First-principles data

Crystal & Symmetry & System & Theory & Remark & Result \\
\hline
Ru-Rh compound RuRh$_{4}$ & R$\bar{3}$m & (10$\bar{1}$1) face, 4.6 Å thin film & r2SCAN+SOC & - & density of states within about 0.2 eV of the Fermi energy 1.744 states/eV per atom \\
K2TlSbCl6 & R3 & neutral K vacancy (site 2 of 2), 30-atom cell, from the pure elements & PET-OMat-S+D3(BJ) (machine-learned potential) & - & ΔE$_{f}$ 3.98 eV \\
Pt-Ni-Zn compound Pt$_{2}$NiZn & I4/mmm & (100) face, 9.7 Å thin film & PBEsol & - & net magnetization 0.23 μB/atom \\
hafnium tin sulfide HfSn$_{3}$S$_{8}$ & R$\bar{3}$m & - & r2SCAN & - & heat of formation -0.78 eV/atom \\
Mg-Pd-In compound MgPd$_{14}$In & P4/mmm & neutral $\mathrm{In_{Pd}}$ center (site 4 of 5), supercell size: 32 atoms & r2SCAN & - & density of states within about 0.4 eV of the Fermi energy 1.009 states/eV per atom \\
Ca-Hf-Pt-Ga compound Ca$_{2}$HfPt$_{4}$Ga$_{3}$ & P$\bar{4}$m2 & neutral $\mathrm{Hf_{Pt}}$ center (site 1 of 3), supercell size: 30 atoms & r2SCAN & - & average nearest-neighbor outward relaxation at the defect site 0.162 Å; maximum displacement of a host atom from its unrelaxed position 0.183 Å \\
Ba$_{2}$OHI & - & thin (100)-oriented layer, film thickness ~12 Å, plane indexed on the ordered lattice & WC & - & electron affinity (EA) 0.86 eV \\
Y3ScAl2In2N8 & P2/m & - & HSE06 & doubtful: it includes the strain energy of another functional's geometry & energy relative to the composition-weighted average of Y$_{3}$Sc$_{3}$In$_{2}$N$_{8}$ and Y$_{3}$Al$_{3}$In$_{2}$N$_{8}$ in their P2/m forms 18.45 meV atom⁻¹ \\
MgSnSi2O6 & C2/c & neutral Mg-on-Sn antisite, 60-atom cell, from the pure elements & LDA & doubtful: it includes the strain energy of another functional's geometry & ΔE$_{f}$ -2.65 eV \\
scandium cadmium indium oxide ScCd$_{3}$InO$_{6}$ & R3m & $\mathrm{Zn_{In}}$ center, 1/4 substitution & r2SCAN & - & lattice constant a 3.479 Å; lattice constant c 45.67 Å; mean distance between the dopant and its 6 nearest neighbours 2.231 Å; lattice volume change on a per-atom basis -0.845 % \\
Li10CuAgO8 & C2/m & - & r2SCAN & - & median of the energy distribution of optical transitions 4.287 eV; energy relative to the composition-weighted average of Li$_{5}$CuO$_{4}$ and Li$_{5}$AgO$_{4}$ in their C2/m forms 3.448 meV atom⁻¹ \\
AlGa$_{3}$TeSe$_{3}$ & P3m1 & $\mathrm{Sb_{Te}}$ center (next to 3 Al), 1/6 substitution & HSE06+D3(BJ) & doubtful: it includes the strain energy of another functional's geometry & ΔE$_{sub}$ 1.76 eV \\
CdHgZn2Te4 & Amm2 & neutral Te vacancy (next to 1 Cd, 1 Hg and 2 Zn), 32-atom cell, from the pure elements & WC & doubtful: it includes the strain energy of another functional's geometry & ΔE$_{f}$ 3.01 eV \\
Au5Cu3 & P4/mmm & - & PBEsol & - & minimum optical phonon frequency ω$_{min}$ at the Γ point (imaginary modes negative) 37.66 cm-1 \\
Na$_{4}$HF$_{3}$ & Pm$\bar{3}$m & $\mathrm{Ca_{Na}}$ center (next to 4 F and 2 H), 1/16 substitution & WC & - & calculated largest E$_{g}$ near the Fermi energy 4.916 eV; calculated highest occupied to lowest unoccupied eigenvalue gap 0.000 eV \\
Mg-Y-Pt compound Mg$_{5}$YPt & Cmcm & $\mathrm{Ni_{Pt}}$ center, 1/6 substitution & PBEsol & - & density of states within about 0.4 eV of the Fermi energy 0.491 states/eV per atom \\
Sc-Co-Zn compound Sc$_{3}$CoZn$_{2}$ & P4/mmm & neutral $\mathrm{Sc_{Co}}$ center, supercell size: 24 atoms & r2SCAN & doubtful & net μ$_{spin}$ per cell 0.356 Bohr magnetons \\
V5Ir & Cmmm & - & PET-MAD-S 1.6 (machine-learned potential) & - & heat of formation -0.33 eV/atom \\
Sc6BSe5 & C2/m & neutral Se vacancy (site 1 of 3), 36-atom cell & r2SCAN & - & density of states within about 0.4 eV of the Fermi energy 0.452 states/eV per atom \\
SiGe & Imm2 & neutral $\mathrm{v_{Ge}}$ center (next to 3 Ge and 1 Si), in the germanium-rich limit, using a cell of 32 atoms & rVV10 & doubtful: it includes the strain energy of another functional's geometry & ΔE$_{f}$ 2.11 eV \\
Fe-Pd compound FePd$_{3}$ & R$\bar{3}$m & (11$\bar{2}$0) face, 6.8 Å thin film & HSE06 & doubtful: the cells may be in different spin or electronic states, so their differences needn't come from the stated change & density of states within about 0.2 eV of the Fermi energy 0.355 states/eV per atom; spin polarization near the Fermi level -36.07 %; maximum spin magnetic moment on a single atom 3.473 Bohr magnetons \\
Mg-Sc-Zn compound MgSc$_{2}$Zn & P4mm & - & LDA & - & density of states within about 0.4 eV of the Fermi energy 1.004 states/eV per atom \\
Sr-Tl compound SrTl$_{3}$ & Pm$\bar{3}$m & (111) face, 11.3 Å thin film & HSE06 & doubtful: the cells may differ in a second way, such as a distortion that only some of them made, so their differences needn't come from the stated change & work function 3.31 eV \\
MnSb$_{2}$S$_{4}$ & P$\bar{1}$ & - & LDA & not the ground state & maximum spin magnetic moment on a single atom 4.155 Bohr magnetons \\
beryllium cadmium selenide BeCd$_{3}$Se$_{4}$ & P$\bar{4}$3m & - & PET-MAD-S 1.6 (machine-learned potential) & - & aggregate compressional wave velocity V$_{P}$ 3.909 km s⁻¹; polycrystalline transverse sound velocity 1.984 km s⁻¹; θ$_{D}$^el 225.3 K \\
titanium arsenide & P2$_{1}$3 & (001) face, 7.5 Å thin film & r2SCAN+SOC & - & density of states within about 0.4 eV of the Fermi energy 0.850 states/eV per atom \\
SnGe9 & I-4m2 & neutral Ge vacancy (site 5 of 5), 30-atom cell & r2SCAN & - & average nearest-neighbor outward relaxation at the defect site -0.305 Å; maximum displacement of a host atom from its unrelaxed position 0.484 Å \\
SrPbSe2 & P4/mmm & - & PET-MAD-S 1.6 (machine-learned potential) & - & elastic stiffness coefficient c$_{44}$ 18.20 GPa; Poisson's ratio from the Hill-averaged bulk and shear moduli 0.258; aggregate compressional wave velocity V$_{P}$ 3.689 km s⁻¹; polycrystalline transverse sound velocity 2.106 km s⁻¹; θ$_{D}$^el 223.9 K \\
Ti-Mo compound TiMo$_{2}$ & I4/mmm & - & r2SCAN & - & density of states within about 0.4 eV of the Fermi energy 0.859 states/eV per atom \\
W-Mo compound WMo$_{3}$ & Pm$\bar{3}$n & neutral $\mathrm{W_{Mo}}$ center, supercell size: 32 atoms & PBEsol & - & density of states within about 0.4 eV of the Fermi energy 0.605 states/eV per atom \\
Fe$_{2}$SN$_{3}$ & Pm & - & MS1 & - & density of states within about 0.4 eV of the Fermi energy 0.284 states/eV per atom; spin polarization near the Fermi level 20.10 %; maximum spin magnetic moment on a single atom 0.673 Bohr magnetons \\
Y-Sc-Pd-Zn compound YSc$_{2}$Pd$_{4}$Zn & R$\bar{3}$m & (11$\bar{2}$0) face, 6.8 Å thin film & r2SCAN & - & work function 3.62 eV \\